{"formula": "bare ZrN(100) following hydrogen adsorption, 2.4 × 10¹⁴ cm⁻² H added", "case": "0.84 nm² surface cell", "xc": "r2SCAN+rVV10", "remark": "from a provisional projection", "baseline mean ICOHP per surviving Zr–N back bond, prior to modification, surface Zr that goes on to bond 1 added H [eV]": -3.69, "mean ICOHP of the intact Zr–N back bonds after modification, for surface Zr bonded to 1 added H [eV]": -3.22}